Calculated properties

According to DFT-PBEsol, Mn incorporated on an interfacial Sc lattice site in a commensurate Al₃Sc(111)/Ru(0001) heterostructure (Γ = 1/0.87 atoms/nm², 3:13 interface supercell, twisted by 16.1°, Ru lattice strained 2.7% and 2.7%) (remark: not checked against measurements; an idealized interface, with no sites tried inside the Ru) has a segregation energy at the most stable site, relative to a substitutional site in bulk Al₃Sc (negative = favorable segregation) of -0.76 eV.
According to DFT-PBEsol, W replacing Al at the coincidence heterointerface of Al₃Sc(111) and the Ta-terminated (0001) face of WC-prototype TaN (0.87 nm² of interface per solute atom, surface cell ratio 1:4, relative rotation 0°, residual TaN strain -1.6% / -1.6%) (remark: not checked against measurements; an idealized interface, with no sites tried inside the TaN) has a segregation energy at the most stable site, relative to a substitutional site in bulk Al₃Sc (negative = favorable segregation) of -0.03 eV.
According to DFT-r2SCAN, Mo substituting for Al at the Σ5 (310)[001] symmetric tilt grain boundary in L12 Al3Sc (substituting for Al 1.9 Å from the boundary plane, one solute atom per 1.06 nm²) (remark: not checked against measurements) has a solute segregation energy, referenced to a substitutional site in bulk Al₃Sc (negative values favour segregation) of -0.41 eV.
At the DFT-r2SCAN level, Cl substituted at Al sites of the Al₃Sc(111)/wurtzite AlN(0001̄) coincidence interface, N-terminated on the AlN side (substituting on the most compressed Al site, one solute atom per 1.16 nm², matched at 4:13 surface cells, rotated by 13.9°, AlN strained by 3.2% and 3.2%) (remark: not checked against measurements; an idealized interface, with no sites tried inside the AlN) shows a solute segregation energy, referenced to a substitutional site in bulk Al₃Sc (negative values favour segregation) of -0.92 eV.